Crystal & System & Method & Remark & Initial-state Zn 1s core-level binding energy shift relative to the Zn average in the defect-free film [eV] & Change in the atom's initial-state Zn 1s binding energy on introducing the defect [eV] \\
\hline
amorphous 2:1:1 indium-gallium-zinc oxide & Zn atom (bonded to 4 O; 3.63 Å from the defect) at interstitial H (charge +1; as a hydroxyl; nearest metals Ga at 2.3 Å, In at 2.4 Å, Ga at 2.5 Å, Ga at 2.8 Å and In at 3.0 Å) & r²SCAN & not checked against measurements; a learned potential made the glass; without the cell's charged background, about 0.2 eV higher per unit of positive charge; with the core hole its sign may differ & 0.40 & 0.08 \\